Calculated properties

Crystal, Symmetry, System, Functional, Work function [eV]
Ga2Co (111) surface, P4/mmm, -, r²SCAN, 4.6
MnFe3Al4, I4/mmm, (112) surface, r²SCAN, 4.4
Ti3Nb2C5, C2/m, (31-2) surface, r²SCAN, 3.8
B33 PtHf (131) surface, -, -, r2SCAN+rVV10, 3.9
FeTaP (112) surface, Pnma, nonmagnetic calculation, r²SCAN, 4.4
MgZn2-type Tc2Zr (21-30) surface, -, -, r²SCAN, 4.0
In2Ba (121) surface, Imma, -, r²SCAN, 3.1
GaZnLa (11-24) surface, P63/mmc, -, r²SCAN, 3.3
Nb5Ga3, I4/mcm, (411) surface, r²SCAN, 4.2
ZnPt3Hf2 (110) surface, P4mm, -, r²SCAN, 4.5
GaZnMg (31-1) surface, C2/m, -, r²SCAN, 4.0
LaPdSb2, P4/nmm, (112) surface, r2SCAN+rVV10, 4.0
TaDyC2 (10-14) surface, R-3m, -, r²SCAN, 3.8
ZrPt, Cmcm, (111) surface, r²SCAN, 4.0
cubic Laves phase Al2Sr (211) surface, -, -, r²SCAN, 3.3
Mo3Nb4Ti (112) surface, Pmmm, -, r²SCAN, 4.5
Zn3Cu2Ba (20-21) surface, P6/mmm, -, r2SCAN+rVV10, 3.0
Mo8W (332) surface, I4/mmm, -, r²SCAN, 4.0
HfCuSiAs, P4/nmm, (113) surface, r²SCAN, 4.5
La2NBr2 (10-17) surface, R-3m, -, r2SCAN+rVV10, 2.4
Zn2Pd3Er (11-20) surface, P63/mmc, -, r²SCAN, 4.2
Er2GaAl3, R-3m, (01-15) surface, r²SCAN, 3.7
Ga6Pd (350) surface, Cmcm, -, r²SCAN, 4.2
Sc2SbP (10-14) surface, R-3m, -, r²SCAN, 4.3
Zn4Sr3Ge4 (015) surface, Immm, -, r²SCAN, 3.2
Ga2Pd3Ba (10-11) surface, P6/mmm, -, r²SCAN, 3.5
Bi3TiLa (110) surface, Pbcm, -, r2SCAN+rVV10, 4.2
LaGa2, P6/mmm, (10-12) surface, r²SCAN, 3.2
Pd5YP (001) surface, P4/mmm, -, r²SCAN, 5.2
NiZrGe2 (010) surface, Pbam, nonmagnetic calculation, r²SCAN, 4.2
Sc3InS, Pnma, (301) surface, r2SCAN+rVV10, 3.5
cobalt monoboride (010) surface, Cmcm, nonmagnetic calculation, r²SCAN, 5.1